Q: What does r2SCAN, averaged at 300 K give for orthorhombic SnSiO4 [Cmmm]?
A: The mean hole mass is 1.48 mₑ.

Q: What does r2SCAN give for tetragonal bismuth antimonide BiSb [I4mm]?
A: The share of sunlight that a flat surface absorbs is 18 %, the plasmonic quality −ε1/ε2 at 633 nm is 1.88, the reflectance at 633 nm is 81 % and the contrast of the reflectance between polarisations at 633 nm is 44 points.

Q: What does r2SCAN+rVV10, harmonic give for orthorhombic PtGeSe [Pca2_1] (element: Ge)?
A: The root-mean-square displacement of Ge along one axis at 298 K by r2SCAN with dispersion forces is 0.065 Å.

Q: What does r2SCAN give for half-Heusler TiNiGe [F-43m]?
A: The density is 6.71 g/cm³, the energy above competing phases is -140 meV/atom and the cohesive energy is 5.15 eV/atom.
As measured, TiNiGe (NiTiSi type, Pnma) has a density of 7.11 g/cm³ (293 K, X-ray density, X-ray diffraction).

Task: estimate the r2SCAN result for tetragonal potassium niobium oxide K3Nb2O6 [I4/mmm].
Answer: largest atomic moment 0.05 μB, magnetisation 0.04 T and size of the spin polarisation at Fermi level 61 %

Task: estimate the HSE06 result for rhombohedral barium lead fluoride BaPbF4 [R-3m] (remark: without LO-TO splitting).
Answer: highest zone-center phonon frequency 292 cm-1

Task: estimate the r2SCAN result for cubic cesium tungsten fluoride CsWF7 [Pa-3].
Answer: electronic permittivity 2.25, lowest optical vibration at Γ 25 cm⁻¹ and highest vibration at Γ, with the longitudinal shift 698 cm⁻¹

Q: What does optB86b-vdW give for Sn2OS [P4/nmm]?
A: The net magnetic moment is 0.0 μB/atom.

Task: estimate the r2SCAN result for hexagonal scandium lead hydride Sc2PbH2 [P6_3/mmc].
Answer: formation energy -0.7 eV/atom

Task: estimate the r2SCAN+rVV10 result for orthorhombic Y-Ni-Ga compound Y3Ni3Ga [Cmcm].
Answer: highest plasma frequency of any direction 3.72 eV and ratio of the highest to the lowest plasma frequency 1.59

Q: What does r2SCAN give for rhombohedral Pd-Cu-Be-Al compound PdCuBe3Al [R3m]?
A: The phonon-limited resistivity at 300 K along the best direction in r2SCAN is 16.01 μΩ cm, the ratio of the highest to the lowest resistivity by direction in r2SCAN is 1.02, the phonon-limited resistivity at 77 K by Ziman's formula in r2SCAN is 1.59 μΩ cm, the rise of the phonon-limited resistivity with temperature at 300 K is 0.439 % per K, the Drude lifetime of the electrons at 300 K in r2SCAN is 31.0 fs and the plasma energy in r2SCAN is 3.12 eV.

Q: What does PBEsol give for hexagonal Hf4AsSe3 [P-6m2]?
A: The density is 11.27 g/cm³ and the states at Fermi level is 0.35 per eV per atom.

Q: What does an independent-particle absorption spectrum (r2SCAN, shifted to HSE06's gap) give for orthorhombic Sb8O11 [Imm2]?
A: The birefringence at 589 nm is 0.268, the refractive index at 589 nm is 2.29 and the computed height of the onset of absorption above the band gap is 0.13 eV.

Q: What does r2SCAN+rVV10 give for monoclinic BiSBr [C2/m]?
A: The computed Kane energy of the transition across the least direct gap is 0.00 eV and the computed height of the onset of absorption above the band gap is 0.49 eV.

Q: What does r2SCAN, averaged at 300 K give for hexagonal HgAs2O6 [P6_3/mcm]?
A: The mean hole mass is 2.33 mₑ.

Q: What does r2SCAN give for rhombohedral BaPtHI [R3m] (element: Ba)?
A: The lowest frequency by r2SCAN among the optical phonons at the zone's centre and the waves that double the cell is 12 cm⁻¹.

Task: estimate the an independent-particle absorption spectrum (r2SCAN, shifted to HSE06's gap) result for orthorhombic sodium nickel sulfide Na2Ni3S4 [Fmmm] (gap: HSE06, wavelength: 589, thickness: 500).
Answer: computed height of the onset of absorption above the band gap 0.50 eV, refractive index at 589 nm 3.14 and birefringence at 589 nm 0.261

Task: estimate the r2SCAN+rVV10 result for GaCl [Cmcm].
Answer: formation energy -0.8 eV/atom

Q: What does r2SCAN+rVV10 give for tetragonal sodium aluminum sulfide NaAlS2 [I-42d]?
A: The largest coupling of a longitudinal thickness vibration is 8.7 %, the largest longitudinal piezoelectric stress coefficient is 0.64 C/m², the largest transverse coefficient e31,f of a clamped film is 1.69 C/m², the largest harvesting figure e31,f²/ε is 31.0 GPa, the hydrostatic piezoelectric coefficient is 0.0 pC/N and the largest coupling of a shear thickness vibration is 48.8 %.

Q: What does r2SCAN give for tetragonal cesium silver oxide Cs3AgO2 [P4_2/mnm]?
A: The formation energy is -1.0 eV/atom.

Q: What does r2SCAN give for monoclinic Zr(TeO3)2 [P2_1]?
A: The net magnetic moment is 0.0 μB/atom.

Task: estimate the r2SCAN result for SrYPt [Pnma].
Answer: volume 28 Å³/atom

Task: estimate the r2SCAN+rVV10 result for monoclinic ThTiBr4Cl4 [C2].
Answer: computed Kane energy of the transition across the least direct gap 0.25 eV

Q: What does HSE06 give for ZrCuSiAs-type LaZnAsO [P4/nmm]?
A: The volume is 19 Å³/atom.